| Compound | Symmetry | Case | Method | Remark | Result |
|---|---|---|---|---|---|
| ordered GaSe0.5S0.5 | #156 | - | HSE06@PBE | - | calculated bandgap energy 1.95 eV |
| GeBiTe2(11-20) surface | #166 | 8.3 Å film | BLYP | doubtful | density of states N(E) averaged over approximately E_F ± 0.2 eV 0.463 states/eV per atom |
| PbTiO3 | #35 | substitutional nitrogen on the oxygen site (N_O) (2-fold site), under -2.4% of biaxial strain in the (110) plane, 1 in 24 | HSE06 | doubtful | calculated largest energy gap near the Fermi level 1.349 eV |
| Zr2PtNiSn2 | #160 | - | PBE | - | lowest ω_opt(Γ) (< 0 if imaginary) 95.16 cm^-1 |
| Al3Ag(111) surface | #221 | 11.6 Å film | PBEsol | - | workfunction 4.05 eV |
| alpha-MoGe2 | - | - | PBE | - | density of states N(E) averaged over approximately E_F ± 0.4 eV 0.139 states/eV per atom |
| NbW2CN2 | #5 | neutral nitrogen self-interstitial (N_i), 24-atom cell | optB88-vdW | - | density of states N(E) averaged over approximately E_F ± 0.4 eV 0.270 states/eV per atom |
| GeCrTe3 | - | isolated sheet | PBEsol | - | largest local spin magnetic moment μ_spin 2.796 μB |